Compound & Space group & Case & Functional & Remark & Result \\
\hline
tetragonal Au2BaO4 & I41/a & uniaxial [001] strain of -1.2% & r²SCAN & - & min. optical phonon freq. at Γ (imag. as negative) 87.37 cm-1; average electronic part of the relative permittivity 5.780; long-wavelength refractive index n_∞ averaged over polarisation directions 2.404 \\
rhombohedral Hg3Se2Te2Zn & R3m & - & LDA & - & volume 29.3 A^3/atom \\
TiGe2 & I4/mmm & on the lattice of WGe2 & r²SCAN & - & average nearest-neighbor distance ⟨d_NN⟩ 2.688 Å; average Ti-site bond length (10 nearest neighbors) 2.714 Å \\
tetragonal AgCuIn2Te4 & I-42m & (001) in-plane biaxial strain of +2% & HSE & - & computed energy band gap 0.59 eV \\
monoclinic CuLaS3Sn & P21/m & - & r2SCANh & - & computed direct gap E_g,dir 2.321 eV \\
trigonal Bi2CsLi5 & P3m1 & - & HSE & - & computed direct gap E_g,dir 0.318 eV \\
hexagonal Al2HfNi4Zr & P-6m2 & - & HSE12s+SOC & - & DOS near E_F (about ±0.2 eV) 0.526 states/eV per atom \\
rhombohedral AuCa2N & R3m & - & mBEEF & - & effective mass of electrons 0.20 mₑ \\
rhombohedral C5Si4Sn & R3m & - & GGA-PBEsol & - & K_0 198 GPa \\
Sr2PtZn & Amm2 & - & MS-B86bl & - & volume 29.5 A^3/atom \\
rhombohedral LuPSeZr & R3m & - & PET-MAD-S 1.6 (machine-learned potential) & - & formation enthalpy -1.68 eV atom⁻¹ \\
BeZnSeTe & R3m & - & GGA-PBEsol & without LO-TO splitting & maximum zone-center phonon frequency (no LO-TO splitting) 521 cm-1 \\
D022 NbPd3 & - & (110) biaxial strain, ε_∥ = -1.5%, ε_⊥ = 0 & r²SCAN & without LO-TO splitting & maximum zone-center phonon frequency (no LO-TO splitting) 228 cm-1 \\
Ga2Al3As5 & R3m & on the lattice of Ga2Al3P5 & HSE & - & computed direct gap E_g,dir 2.573 eV \\
cubic Cr7V & Pm-3 & - & r²SCAN & - & mass per unit volume 7.364 g/cm^3; average nearest-neighbor distance ⟨d_NN⟩ 2.328 Å; cell parameter a 4.540 Å; average distance d_avg from Cr to the 12 nearest atoms 2.603 Å; average distance d_avg from V to the 12 nearest atoms 2.540 Å \\
monoclinic AlCd4InSi2Sr2 & C2 & under 0.5 GPa pressure & r²SCAN & - & volume 23.7 A^3/atom \\